DFT results

amorphous InGaZnO4, O atom (bonded to 3 In and 1 Ga; 3.85 Å from the defect) at an O vacancy (charge +2; the missing O was bonded to 1 In and 3 Zn; nearest metals Zn at 2.0 Å, Zn at 2.1 Å, In at 2.3 Å, Zn at 2.6 Å and In at 3.2 Å)
functional: DFT (r2SCAN)
remark: such values missed their lab check; a learned potential made the glass
¹⁷O quadrupolar coupling constant C_Q: 2.35 MHz
electric-field-gradient (EFG) asymmetry η: 0.21

amorphous In-Ga-Zn oxide (In:Ga:Zn = 2:1:2), 15 O atoms (those within 4 Å of the defect) at an O vacancy holding one H (charge -1; as H on metal; the missing O was bonded to 3 In and 1 Ga; nearest metals Ga at 1.6 Å, In at 2.2 Å, In at 2.4 Å, In at 2.5 Å and Ga at 3.4 Å)
functional: DFT (r2SCAN)
remark: not checked against measurements; a learned potential made the glass; it may ionize in a larger cell; metals trap two of the electrons, and in HSE06 such forms are almost never as stable as charge +1; includes a lasting rearrangement of the glass; without the cell's charged background, about 0.2 eV higher per unit of positive charge
mean initial-state chemical shift in O 1s binding energy with respect to the same sites in the defect-free host: -0.11 eV